{"formula": "Mn2CuAsSe4", "sg": "No. 8", "case": "(001) in-plane biaxial strain of +2%, no out-of-plane cell relaxation", "xc": "PBEsol", "maximum atom-resolved spin moment [μB]": 3.954, "strain energy per atom [meV atom⁻¹]": 5.721, "average in-plane stress (tensile positive) [GPa]": 2.093}
{"formula": "Hg4Eu7Li4Ge10", "sg": "No. 65", "xc": "PBE+U", "maximum atom-resolved spin moment [μB]": 6.740}
{"formula": "MnKSO4", "sg": "No. 62", "xc": "PBE+U", "maximum atom-resolved spin moment [μB]": 4.720}
{"formula": "CrCl3", "case": "sheet, +1.5% biaxial strain in its plane", "xc": "PBEsol", "maximum atom-resolved spin moment [μB]": 2.846, "strain energy per atom [meV atom⁻¹]": 2.186, "mean normal membrane stress (tension positive) [N/m]": 0.711}
{"formula": "VSeO5", "sg": "No. 62", "case": "in the SnSeO5 lattice", "xc": "r2SCAN", "maximum atom-resolved spin moment [μB]": 0.927}
{"formula": "Co2Fe", "sg": "No. 187", "case": "at a pressure of 8 GPa", "xc": "PBEsol", "remark": "doubtful: a reported test of magnetic order or of stability may not show what is said of it", "maximum atom-resolved spin moment [μB]": 1.552}
{"formula": "FeCsTe2O6", "sg": "No. 186", "xc": "PBE+U", "maximum atom-resolved spin moment [μB]": 4.330}
{"formula": "Mn2HfTiO6", "sg": "R3", "case": "+1% biaxial strain in the (0001) plane, other dimensions held", "xc": "LDA", "maximum atom-resolved spin moment [μB]": 4.108, "strain energy per atom [meV atom⁻¹]": 2.478, "average in-plane stress (tensile positive) [GPa]": 4.174}
{"formula": "goethite (HFeO2)", "case": "under uniaxial strain of +1.5% in the [100] direction", "xc": "WC", "maximum atom-resolved spin moment [μB]": 3.622, "experimental value": "unstrained HFeO2 (goethite, Pnma): ordered moment = 3.8 μB (for Fe)"}
{"formula": "iron(II) telluride", "case": "free-standing 2D crystal", "xc": "PBEsol", "maximum atom-resolved spin moment [μB]": 1.785}
{"formula": "Co15Ni8B6", "sg": "Fm-3m", "xc": "PBE", "maximum atom-resolved spin moment [μB]": 1.980}
{"formula": "LiVAsO5", "sg": "Pnma", "case": "+1.5% uniaxial strain along [100], other dimensions held", "xc": "PBE", "maximum atom-resolved spin moment [μB]": 0.958, "strain energy per atom [meV atom⁻¹]": 0.349, "σ (uniaxial, tension positive) [GPa]": 1.055}